{"formula": "In-Ga-Zn oxide (amorphous, 2:3:1 metal atomic ratio)", "case": "O atom (bonded to 2 In, 1 Ga and 1 Zn; 2.90 Å from the defect) at interstitial H (charge -1; as H on metal; nearest metals In at 1.8 Å, Ga at 1.9 Å, In at 2.5 Å, Zn at 2.6 Å and In at 3.2 Å)", "xc": "DFT (r2SCAN)", "remark": "such values missed their lab check; a learned potential made the glass; usually not the lowest form at this charge; the sign means little, as η is near 1", "¹⁷O quadrupolar coupling constant C_Q [MHz]": 2.79, "asymmetry ηQ of the quadrupole coupling tensor": 0.92}
{"formula": "Cl GB diffusion in bcc W (along the Σ3(112)[1-10] STGB)", "xc": "DFT (r2SCAN)", "remark": "this method missed its lab check; metastable, as the host can rebuild around the defect", "Cl interstitial(cy) migration barrier along [1-10] [eV]": 1.50, "Cl interstitial(cy) migration barrier along [11-1] [eV]": 1.41}
{"formula": "bare Mo(110) slab", "case": "one impact of a neutral 50 eV Ar atom, angle to normal: 75°, impact parameters: 1.83 Å and 1.43 Å (two top-layer Mo atoms), slab temperature: 0 K, time: at max. force on projectile", "xc": "r²SCAN+rVV10 on r²SCAN geometries", "remark": "not checked against measurements; one trajectory, not a mean", "potential energy with respect to the substrate at rest and the projectile at infinite separation [eV]": 3.47}
{"formula": "bare (010) surface of β-Ga2O3", "case": "band of the antisymmetric Ga-N stretch of N bonded to two C and two Ga (mixed with the skeletal bend at N bonded to two C and two Ga; skeletal bend at Ga bonded to N and three O; one mode per cell) at the reacting site after the step SiMe3(NMe2) → SiMe3* + NMe2*, cell covering 1.4 square nanometres", "xc": "DFT (PBEsol)", "remark": "not checked against measurements; the product may have lower forms; rough, from few k-points", "in-plane IR intensity per cell (x + y) [km/mol]": 310}
{"formula": "I-covered Si(111) at 11.7 I atoms/nm², starting from the clean (2×2) reconstruction with adatoms and rest atoms", "case": "removal of one surface atom as SiI4(g), simulation cell with a 1.53 nm² cross-section parallel to the surface", "xc": "HSE06//r²SCAN+rVV10", "remark": "not checked against measurements; a rebuilt layer, which a real surface needn't reach; an upper bound", "minimum removal energy over the sites sampled, any ligands coming from the surface [eV]": 0.08}
{"formula": "diamond-cubic Ge", "case": "substitutional Mn dopant (MnGe), at the measured lattice, charge -2, spin 5/2, about Td symmetry, nucleus: Ge with 3 Ge at 2.43 to 2.44 Å and 1 Mn at 2.46 Å, 2.46 Å from the atom with the most spin, mean of 4 alike", "xc": "PBEsol on HSE06 geometries", "remark": "the isotropic part lacks core polarization", "isotropic hyperfine coupling A_iso of the ⁷³Ge nucleus [MHz]": 2.38, "⁷³Ge dipolar hyperfine constant T (A∥ = a_iso + 2T) [MHz]": 0.04}
{"formula": "zb-Al0.67Sc0.33N:Mg,Si with Mg on 4.17% and Si on 4.17% of cation sites", "case": "zero external stress, random alloy modelled by one Al28Sc16Si2Mg2N48 SQS", "xc": "r²SCAN+rVV10", "Q_Bader(Al), mean [e]": 2.48, "Q_Bader(Sc), mean [e]": 1.86, "Q_Bader(Mg), mean [e]": 1.69, "Q_Bader(Si), mean [e]": 3.12, "Q_Bader(N), mean [e]": -2.27}
{"formula": "amorphous GeSe", "case": "reaction Ge-Ge + CH3OH → Ge-OCH3 + H-Ge of one molecule with one Ge-Ge bond, at one 2.6 Å bond picked as typical, with the attacked Ge bonded to 3 Se and 1 Ge, and the leaving Ge to 2 Se and 1 Ge at angles of 94° and 103° to the bond", "xc": "PBE0-D3(BJ) on r²SCAN+rVV10 geometries", "remark": "a learned potential made the glass; the attacked bond doesn't fully break", "computed Eg(Γ) at the transition state [eV]": 1.95, "computed cell bandgap at the Γ point after the reaction [eV]": 1.96}